formula	case	method	remark	transition level above valence band of SnO (+1/0) [eV]
O vacancy in the interfacial region between an amorphous Al₂O₃ film and the SnO(001) substrate	7.6 Å from interface 2 on the SnO side, site with 4 Sn neighbors	r²SCAN+rVV10	one site in one model; one charge is only metastable; the same calculation in HSE06 missed its lab check	-0.23